Simulation summary

A neutral Nb vacancy in Y3NbO7 (C2221) (44-atom cell) was studied in SOGGA11 (remark: doubtful), where its net spin moment of the cell equals 0.996 μB and its largest spin moment on one atom equals 0.768 μB.